Calculated properties

compound	symmetry	case	theory	result
Pb4TeSe3	Pm-3m	-2.4% uniaxial strain along [111]	PET-MAD-S 1.6 (machine-learned potential)	elastic strain energy 1.769 meV per atom; uniaxial stress σ (positive in tension) -0.730 GPa
trigonal Zr2HfS6	P-3m1, trigonal	(10-10)-plane biaxial strain: -2.4%	LDA	c 8.366 Å; D_calc 5.905 g/cc; average nearest-neighbor distance ⟨dNN⟩ 2.494 Å; d_min(Hf–first shell) 2.478 Å; distance from hafnium to the furthest atom in its first coordination sphere 2.751 Å; perpendicular strain ε⊥ along the (10-10) normal 1.689 %
Ti2NbN3	I4/mmm	-	GGA-PBEsol	D(E) averaged from about 0.2 eV below to about 0.2 eV above EF 0.419 states/eV per atom
monoclinic Ni3Pd2PtSi3	Pm, monoclinic	(001)-plane biaxial strain: +1%	GGA-PBEsol	D(E) averaged from about 0.2 eV below to about 0.2 eV above EF 0.247 states/eV per atom